DFT results

formula, case, method, remark, thermochemical reaction threshold ΔE(0 K) [eV]
the gas-phase dissociative ionization e⁻ + Nb(OEt) → Nb⁺ + OEt + 2 e⁻, -, B2GP-PLYP-D3(BJ)//ωB97X-D3(BJ), not checked against measurements; an atom's spin-orbit lowering may be too small; a structure keeps a stray imaginary mode, 10.99
gas-phase dissociative ionization e⁻ + SeMe(iPr) → SeMe + iPr⁺ + 2 e⁻, -, PBE0-D3(BJ)//ωB97X-D3(BJ), not checked against measurements, 9.80
gas-phase electron-impact dissociative ionization Ta(SiH3)F4 + e⁻ → SiH3⁺ + TaF4 + 2e⁻, -, r2SCAN-D4//ωB97X-D3(BJ), not checked against measurements, 10.56
ionizing collision of an electron with a free GeFCl3 molecule producing GeCl3 + F⁺ + 2e, -, PBE0-D3(BJ)//ωB97X-D3(BJ), not checked against measurements, 22.33
the gas-phase dissociative ionization e⁻ + AlCl3(C2H4) → AlCl2(C2H4) + Cl⁺ + 2 e⁻, -, r2SCAN-D4//ωB97X-D3(BJ), not checked against measurements, 17.28
gas-phase ion-pair formation e⁻ + MgCl(NHMe) → MgCl⁻ + NHMe⁺ (rearranged) + e⁻, -, ωB97M-V//ωB97X-D3(BJ), not checked against measurements, 7.50
the gas-phase ion-pair formation e⁻ + LaCl3(AsH3) → LaCl2(AsH3)⁺ + Cl⁻ + e⁻, -, B2GP-PLYP-D3(BJ)//ωB97X-D3(BJ), not checked against measurements, 7.33
gas-phase dissociative ionization e⁻ + InH(NMe2)2 → InH(NMe2) + NMe2⁺ + 2 e⁻, -, r2SCAN-D4//ωB97X-D3(BJ), "not checked against measurements; a ground state's spin is unsure; the ion is taken intact, though it has a lower isomer", 10.79
gas-phase dissociative electron attachment e⁻ + HfF(NMe2)3 → Hf(NMe2)3⁻ + F, -, r2SCAN-D4//ωB97X-D3(BJ), not checked against measurements, 6.96
the gas-phase dissociative electron attachment e⁻ + SnMe3(Me-amd) → SnMe3 + Me-amd⁻, "Me-amd: N,N'-dimethylacetamidinato", B2GP-PLYP-D3(BJ)//ωB97X-D3(BJ), not checked against measurements, 1.51
GeF4⁺ + PH3 + 2e⁻ channel in electron ionization of gas-phase GeF4(PH3), -, r2SCAN-D4//ωB97X-D3(BJ), not checked against measurements, 14.46
the gas-phase dissociative ionization e⁻ + (SiH3)2O → SiH2(OSiH3)⁺ + H + 2 e⁻, -, CCSD(T)//ωB97X-D3(BJ), not checked against measurements, 11.00
gas-phase dissociative electron attachment e⁻ + PGMEA → CH3OCH2CH(CH3)OCO⁻ + CH3, parent molecule: 1-methoxy-2-propyl acetate, ωB97M-V//ωB97X-D3(BJ), not checked against measurements, 2.52
gas-phase dissociative ionization e⁻ + InH2(OSiMe3) → InH2 + OSiMe3⁺ (rearranged) + 2 e⁻, -, PBE0-D3(BJ)//ωB97X-D3(BJ), not checked against measurements, 9.97
MoOBr + Br⁻ channel of DEA to gaseous MoOBr2, -, ωB97M-V//ωB97X-D3(BJ), not checked against measurements, 0.50
the gas-phase ion-pair formation e⁻ + TeMe(SMe) → Te(SMe)⁻ + CH3⁺ + e⁻, -, B2GP-PLYP-D3(BJ)//ωB97X-D3(BJ), not checked against measurements, 9.97
"dissociative electron ionisation of an isolated YBr2(NH2) molecule into YBr(NH2)⁺, atomic bromine and 2 outgoing electrons", -, r2SCAN-D4//ωB97X-D3(BJ), not checked against measurements, 10.72
gas-phase dissociative ionization e⁻ + Zr(NH2)(NMe2) → Zr(NMe2)⁺ (rearranged) + NH2 + 2 e⁻, -, ωB97M-V//ωB97X-D3(BJ), not checked against measurements; a ground state's spin is unsure; spin-contaminated, 9.99
gas-phase dissociative electron attachment e⁻ + In(NHMe)3 → In(NHMe)2 + NHMe⁻, -, B2GP-PLYP-D3(BJ)//ωB97X-D3(BJ), not checked against measurements, 2.29
"the gas-phase dissociative ionization e⁻ + 1,3-C4F6 → CF2CFCFCF⁺ (rearranged) + F + 2 e⁻", "parent molecule: hexafluoro-1,3-butadiene", CCSD(T)//ωB97X-D3(BJ), -, 12.61
reaction ReO3H(g) + e⁻ → H⁺(g) + ReO3⁻(g) + e⁻, -, PBE0-D3(BJ)//ωB97X-D3(BJ), not checked against measurements, 13.63
the gas-phase ion-pair formation e⁻ + Mo(NtBu)2Br → Mo(NtBu)2⁺ + Br⁻ + e⁻, -, B2GP-PLYP-D3(BJ)//ωB97X-D3(BJ), not checked against measurements; spin-contaminated, 7.49
gas-phase dissociative ionization e⁻ + Ga(OEt)2 → Ga(OEt)⁺ + OEt + 2 e⁻, -, CCSD(T)//ωB97X-D3(BJ), not checked against measurements; a structure keeps a stray imaginary mode, 10.61
the gas-phase dissociative electron attachment e⁻ + SeMe(NHMe) → SeMe⁻ + NHMe, -, PBE0-D3(BJ)//ωB97X-D3(BJ), not checked against measurements, 0.52
the gas-phase ion-pair formation e⁻ + MnCp → Mn⁺ + Cp⁻ + e⁻, -, ωB97M-V//ωB97X-D3(BJ), not checked against measurements, 7.97
the gas-phase ion-pair formation e⁻ + SbMe3 → SbMe2⁺ + CH3⁻ + e⁻, -, r2SCAN-D4//ωB97X-D3(BJ), not checked against measurements, 10.02
gas-phase dissociative ionization e⁻ + CoCp(CO)(PH3) → Co(CO)(PH3) + Cp⁺ + 2 e⁻, -, PBE0-D3(BJ)//ωB97X-D3(BJ), not checked against measurements, 11.49
InCl2⁺ + OCH2CF3 + 2e⁻ channel in electron ionization of gas-phase InCl2(OCH2CF3), -, B2GP-PLYP-D3(BJ)//ωB97X-D3(BJ), not checked against measurements, 11.29
gas-phase dissociative ionization e⁻ + MoMeF5 → MoF5⁺ + CH3 + 2 e⁻, -, B2GP-PLYP-D3(BJ)//ωB97X-D3(BJ), not checked against measurements, 11.03
the gas-phase dissociative ionization e⁻ + SnCl(NH2)3 → Sn(NH2)3⁺ + Cl + 2 e⁻, -, ωB97M-V//ωB97X-D3(BJ), not checked against measurements; a structure keeps a stray imaginary mode, 10.50
Ag⁺ production in the gas phase through e⁻ + AgI → Ag⁺ + I + 2e⁻, -, r2SCAN-D4//ωB97X-D3(BJ), "not checked against measurements; includes a large, rough spin-orbit shift", 10.22
Ge⁺ production in the gas phase through e⁻ + GeCl → Ge⁺ + Cl + 2e⁻, -, PBE0-D3(BJ)//ωB97X-D3(BJ), not checked against measurements, 11.92